First-principles data

CdZn2S3 in Cc, Al on Zn's site, site 4a at 0.0 0.42 0.0
functional: DD-RSH-CAM
trap level E$_t$ − E$_v$ (+1/0): 3.43 eV
donor ionization energy (+1/0): 0.03 eV

ordered Cd$_{0.8}$Zn$_{0.2}$Te in No. 160, Te-on-Zn antisite (Te$_{\mathrm{Zn}}$)
functional: r2SCAN+rVV10 with HSE06 band edges
trap level E$_t$ − E$_v$ (-1/-2): 1.36 eV
trap depth E$_c$ − E$_t$ (-1/-2): 0.21 eV

δ-GaSe in No. 186, Br at the Se position (Br$_{\mathrm{Se}}$), site 2a at 0 0 0.36
functional: HSE06
trap level E$_t$ − E$_v$ (+1/0): 1.30 eV
donor ionization energy (+1/0): 0.56 eV
acceptor ionization energy (0/-1): 1.39 eV
trap depth E$_c$ − E$_t$ (0/-1): 0.47 eV

O$_2$Po in No. 225, Li in an interstitial position (Li$_{\mathrm{i}}$)
functional: HSE06
trap level E$_t$ − E$_v$ (+1/0): 2.58 eV
donor ionization energy (+1/0): 0.00 eV

Au$_3$P$_7$Sn in No. 11, S at the P position (S$_{\mathrm{P}}$), site 4f at 0.28 0.09 0.2
functional: HSE06
trap level E$_t$ − E$_v$ (+1/0): 0.46 eV
donor ionization energy (+1/0): 0.01 eV

Ruddlesden-Popper Ba$_2$O$_4$Zr, Ni at the Zr position (Ni$_{\mathrm{Zr}}$)
functional: HSE06
remark: further charges may be stable
acceptor ionization energy (0/-1): 0.96 eV
trap depth E$_c$ − E$_t$ (0/-1): 3.64 eV
trap level E$_t$ − E$_v$ (-1/-2): 1.63 eV
trap depth E$_c$ − E$_t$ (-1/-2): 2.97 eV

Ag$_2$CdGeSe$_3$Te in No. 8, H in an interstitial position (H$_{\mathrm{i}}$)
functional: HSE06
trap level E$_t$ − E$_v$ (+1/0): 0.69 eV
donor ionization energy (+1/0): 0.01 eV

OZn, O vacancy defect next to Ga at the Zn position (Vac$_{\mathrm{O}}$–Ga$_{\mathrm{Zn}}$)
functional: PBE0
trap level E$_t$ − E$_v$ (+3/+1): 1.63 eV